DFT results

transition-state theory on ωB97M-V//r2SCAN+rVV10 predicts that the reaction AlH3(NMe3) → AlH3* + NMe3 (AlH3(NMe3) = trihydrido(trimethylamine)aluminium) at a full inhibitor layer of (dimethylamino)trimethylsilane (bound by SiMe3(NMe2) + H* → SiC3H9* + C2H7N; 0.7 per nm²) on methyl-terminated amorphous SiO$_{2}$ with residual OH (2.8 Si-CH$_{3}$ and 1.4 OH per nm²), a model of SiOCH (1.45 nm² cell, gas at 10 Pa) (remark: not checked against measurements; one patch of a glass that a learned potential made; the slab may have a lower form; with estimated vibrations) has a log10 of the rate constant of desorption of the gaseous product in s⁻¹ (250 °C) of 12.8.